DFT results

Crystal & Symmetry & Functional & Result \\
\hline
Cs$_{3}$AlO$_{3}$ & P2$_{1}$/c & DFT-r2SCAN & volume per atom 23.7 Å3/atom \\
Na2MgCoF7 & Imma & r2SCAN+U & conduction-band density-of-states effective mass 36 m0; conduction-band effective DOS at 300 K 5.4e+21 cm⁻³; gap to the next-higher conduction band in the same spin channel 0.10 eV; hole effective mass 37 m0; effective hole mass for density of states calculations 27 m0; effective valence band density of states (300 K) 3.6e+21 cm⁻³ \\
La$_{10}$Os$_{2}$I$_{15}$ & P$\bar{1}$ & r2SCAN+rVV10 & VBM offset between the two spin channels 0.03 eV; opposite-spin conduction band edge above the CBM 0.01 eV \\
Sr$_{6}$N$_{3}$HI$_{2}$ & P$\bar{3}$m1 & r2SCAN+rVV10 & in-plane (ab) hole effective mass 9.6 m0 \\